formula; case; theory; remark; harmonic frequency [cm⁻¹]
(101) surface of α-cristobalite SiO2 with 4.9 Q³ silanols/nm²; "band of the O-H stretch of weakly hydrogen-bonded OH bonded to Si (the higher in wavenumber of 2 such; one mode per cell) at the reacting site after the step O-Hf(C5H5)(OH)2* + H2O → O-Hf(OH)3* + CpH (earlier: HfCp(NMe2)3 binds at O-H and loses NMe2 as HNMe2, then H2O replaces the grafted group's NMe2 with OH, releasing HNMe2 (twice)), 1.6 nm² cell"; DFT-PBEsol; "such values missed their lab check in r2SCAN+rVV10; the product may have lower forms"; 3593